Simulation summary

Task: estimate the MS1 result for HfTaGaC (space group P-3m1).
Answer: reflectance (589 nm) 48.48 %, n(589 nm) 3.493, extinction coefficient κ (λ = 589 nm) 2.633, n(193 nm) 2.023 and extinction coefficient κ (λ = 193 nm) 2.218